Computed values

## tetragonal IrRhNi2 (space group I-4m2), Pd_Rh center, 1 in 9
DFT-PBEsol results
density of states within about 0.4 eV of the Fermi energy: 1.370 states/eV per atom

## rhombohedral Ta4Cr3C7 (space group R3), Hf_Ta center (site 1 of 2), 1 in 8
r2SCAN+rVV10 results
density of states within about 0.4 eV of the Fermi energy: 0.276 states/eV per atom
DOS spin polarization near EF: 24.83 %
net spin magnetisation per cell: 14.85 Bohr magnetons
maximum site-projected spin moment: 2.377 Bohr magnetons

## Fe2GaAl (space group P4/mmm), neutral Al-on-Fe antisite, 32-atom cell
DFT-PBEsol results
density of states within about 0.4 eV of the Fermi energy: 0.982 states/eV per atom
DOS spin polarization near EF: -47.55 %
net spin magnetisation per cell: 7.799 Bohr magnetons
maximum site-projected spin moment: 1.094 Bohr magnetons

## orthorhombic SrCuO2 (space group Cmcm), Cd_Cu center, 1 in 8
r2SCAN+D3(BJ) results
density of states within about 0.4 eV of the Fermi energy: 0.214 states/eV per atom

## L12 Fe3Pt (space group Pm-3m), Ti substituting for Pt, 1 in 8
DFT-r2SCAN results
remark: doubtful
density of states within about 0.4 eV of the Fermi energy: 0.872 states/eV per atom
DOS spin polarization near EF: -68.04 %
net spin magnetisation per cell: 71.27 Bohr magnetons
maximum site-projected spin moment: 3.055 Bohr magnetons

## trigonal Ru2Co3Ni5 (space group P3m1)
DFT-HSE06 results
density of states within about 0.4 eV of the Fermi energy: 0.550 states/eV per atom
DOS spin polarization near EF: -39.49 %
maximum site-projected spin moment: 2.157 Bohr magnetons

## triclinic Hf2ZrSe4 (space group P1)
DFT-PBEsol results
density of states within about 0.4 eV of the Fermi energy: 0.482 states/eV per atom
ΔE_mix vs. C2/m Zr3Se4 and C2/m Hf3Se4: -5.445 meV atom⁻¹

## Zr2Ni4GaSb (space group P-3m1)
MS1 results
density of states within about 0.4 eV of the Fermi energy: 0.515 states/eV per atom

## TaNbC (space group P3m1), Sc substituting for Nb (site 4 of 5), 6.67% Sc
DFT-HSE06 results
density of states within about 0.4 eV of the Fermi energy: 0.253 states/eV per atom

## hexagonal Ca3N (space group P6_3/mcm)
DFT-r2SCAN results
density of states within about 0.4 eV of the Fermi energy: 0.482 states/eV per atom

## hexagonal Sr7Au3 (space group P6_3mc), neutral V_Sr center (site 2 of 3), 40-atom cell
DFT-HSE06 results
density of states within about 0.4 eV of the Fermi energy: 0.635 states/eV per atom

## trigonal ScZrSi (space group P31m)
DFT-r2SCAN results
density of states within about 0.4 eV of the Fermi energy: 0.995 states/eV per atom